First-principles data

* FrKF2 in R-3m: r2SCAN+D3(BJ) total (electronic + ionic) dielectric constant 8
* ordered AlP0.4As0.4Sb0.2 in Imm2: GGA-PBEsol (remark: doubtful) total (electronic + ionic) dielectric constant 12
* RbScTe2 in R-3m: GGA-PBEsol (remark: doubtful) total (electronic + ionic) dielectric constant 16
* RbK2H2F in I4/mmm: GGA-PBEsol total (electronic + ionic) dielectric constant 8
* ordered Cs1.5Rb0.5S in P-4m2, at 1 gigapascals: r²SCAN total (electronic + ionic) dielectric constant 6
* LiAuCs4As2 in C2/m: GGA-PBEsol (remark: doubtful) total (electronic + ionic) dielectric constant 14
* Sr2GeO4 (strontium orthogermanate) in Ama2, (010) biaxial strain, ε = -2%: GGA-PBEsol total (electronic + ionic) dielectric constant 12
* SnCsO6I in P312: GGA-PBEsol total (electronic + ionic) dielectric constant 7
* Ag2CdI4 (silver cadmium iodide) in P-42m: GGA-PBEsol total (electronic + ionic) dielectric constant 7
* K3HF2 in Immm: GGA-PBEsol total (electronic + ionic) dielectric constant 7
* SnSrK2S4 in I-42m, (001) biaxial strain, ε = -1.5%: r²SCAN total (electronic + ionic) dielectric constant 9
* BaSrCl4 in P4/mmm, 1 + 1 superlattice: GGA-PBEsol total (electronic + ionic) dielectric constant 8
* SrHfV2O8 in C2/m, +0.75% uniaxial strain along [001]: r²SCAN total (electronic + ionic) dielectric constant 15
* ordered In0.4Al0.6As in I-4m2, with the lattice vectors of Ga2Al3As5: r²SCAN total (electronic + ionic) dielectric constant 11
* tetragonal scheelite bismuth vanadate, under uniaxial strain of +2% in the [001] direction: GGA-PBEsol total (electronic + ionic) dielectric constant 59 [lab value: unstrained BiVO4 (C2/c): static permittivity 68 (ceramic, microwave frequency)]
* SiSe2O6 in P21/c: r2SCAN+D3(BJ) total (electronic + ionic) dielectric constant 7
* InAl4SbAs4 in Imm2, +1.5% biaxial strain in the (001) plane, other dimensions held: r²SCAN (remark: doubtful) total (electronic + ionic) dielectric constant 12
* GaN (gallium nitride) in R3m, with the lattice vectors of AlN: GGA-PBEsol total (electronic + ionic) dielectric constant 9 [lab value: unstrained GaN (wurtzite, P63mc): static permittivity 9]
* VLiBeO4 in I-4: LDA total (electronic + ionic) dielectric constant 7
* ordered Cs0.5RbK0.5S in P-4m2, under uniaxial strain of +2.4% in the [100] direction: r²SCAN total (electronic + ionic) dielectric constant 6
* PbLiSeI in R3m: GGA-PBEsol total (electronic + ionic) dielectric constant 26
* Au2ScLuO6 in P2/m: r²SCAN (remark: doubtful) total (electronic + ionic) dielectric constant 19
* ordered K0.5Rb0.5CaAs0.5Sb0.5 in P4mm: r2SCAN+D4 total (electronic + ionic) dielectric constant 13
* V2YLaO8 in I-4m2: r²SCAN total (electronic + ionic) dielectric constant 12